Calculated properties

Compound  Space group  Case  Method  Result
BiSb3SeTe5  Cm, No. 8  +1.6% biaxial strain in the (010) plane  PBE+D3(BJ)  maximum first-shell bond length around antimony 3.240 Å; (010) out-of-plane strain -0.894 %
Ge2BiSb3Te8  Cm  -1.5% uniaxial strain along [010]  DFT (PBEsol)  maximum first-shell bond length around antimony 3.259 Å; ⟨ε_⊥⟩ 0.550 %
InB2N2Sb  Cm, No. 8  at 9 GPa  DFT (PBEsol)  maximum first-shell bond length around antimony 2.243 Å; dilatation ΔV/V -17.22 %